Simulation summary

ZrAg5 [Cmmm] / DFT-LDA / density of states within about 0.2 eV of the Fermi level: 0.731 states/eV per atom
AgBaCl6 [R-3m] / DFT-LDA / density of states within about 0.2 eV of the Fermi level: 0.340 states/eV per atom
MoZr3C2N2 [P-6m2] / r²SCAN / density of states within about 0.2 eV of the Fermi level: 0.220 states/eV per atom
FeTi4 [I4/m], +0.8% (001) biaxial strain / BEEF-vdW / density of states within about 0.2 eV of the Fermi level: 1.343 states/eV per atom / energy relative to the unstrained cell: 0.938 meV/atom / mean in-plane stress, positive in tension: 1.852 GPa